According to PBEsol ΔSCF on r²SCAN geometries, a zirconium–carbon defect pair (ZrSi–CSi) in alpha-quartz silicon dioxide (charge 0, atom: O with 1 C at 1.36 Å and 1 Zr at 1.97 Å, 1.4 Å from the defect) (remark: such values missed their lab check) has an O 1s core-level shift relative to the perfect crystal of -0.48 eV.